Calculated properties

crystal, symmetry, system, method, surface energy σ [J/m^2]
Rh(110) surface, Fm-3m, terminated by half a plane of Rh over Rh, DFT-r2SCAN, 2.71
Zn2GaCr3Te8, R-3m, "(10-11) surface, ending in half a plane of Cr over Zn", r2SCAN+rVV10, 0.70
Mn₆N(010) surface, C2/m, terminated by half a plane of Mn₂N over 2 Mn, DFT-r2SCAN, 1.66
Cr₅Se₈(20-1) surface, C2/m, terminated by half a plane of Cr over 3 Se, DFT-r2SCAN, 0.48
Zr₃TiN₄(110) surface, Pm-3m, terminated by half a plane of Zr₂N₂ over ZrTiN₂, DFT-r2SCAN, 2.13
DySe, Fm-3m, "(111) surface, ending in half a plane of Se over Dy", DFT-r2SCAN, 1.00
Ca5AuZn2, I4/mcm, "(001) surface, ending in half a plane of Au over 2 Ca", DFT-r2SCAN, 0.66
Ca4MgS5, Immm, "(010) surface, ending in Ca4MgS5 over Ca4MgS5", DFT-r2SCAN, 0.48
Al₂IrO₆(100) surface, P4₂/mnm, terminated by O (out of 3 O) over 2 O (out of 3 O) and Al₂Ir, DFT-r2SCAN, 1.70
CaMg₂Sb₂(0001) surface, P-3m1, terminated by Mg over Sb, r2SCAN+rVV10, 0.68
InBi, P4/nmm, "(001) surface, ending in Bi over 2 In", r2SCAN+rVV10, 0.32
Hf₂CuAu(100) surface, P4mm, terminated by half a plane of HfCu over HfAu, DFT-r2SCAN, 2.17
LiCaGaN₂(102) surface, P2₁/c, terminated by LiGa over N, DFT-r2SCAN, 0.93
Sc₂HfP₃(131) surface, C2/m, terminated by Sc₂HfP₃ over Sc₂HfP₃, DFT-r2SCAN, 0.84
Sr₃Ti₂O₅F₄(101) surface, I4/mmm, terminated by half a plane of Sr over O, DFT-r2SCAN, 0.87
Zr₆AuBi(211) surface, Pm-3, terminated by 2 Zr over Zr₂AuBi, DFT-r2SCAN, 1.58